DFT results

formula & space group & case & functional & result \\
\hline
PtRu & P4/mmm, No. 123 & - & PBEsol & DOS near EF (about ±0.2 eV) 1.348 states/eV per atom; Fermi velocity averaged over the Fermi surface 4.943 10⁵ m/s \\
Al2NbTi & Cmmm, No. 65 & - & WC & DOS near EF (about ±0.2 eV) 0.629 states/eV per atom; Fermi velocity averaged over the Fermi surface 4.235 10⁵ m/s \\
Ni3PtSi4 & Pm, No. 6 & +1% (001) biaxial strain, out-of-plane dimension fixed & SCAN & DOS near EF (about ±0.2 eV) 0.271 states/eV per atom \\
CuIn4 & C2/m, No. 12 & pressurized to 1.5 GPa & PW91 & DOS near EF (about ±0.2 eV) 0.432 states/eV per atom \\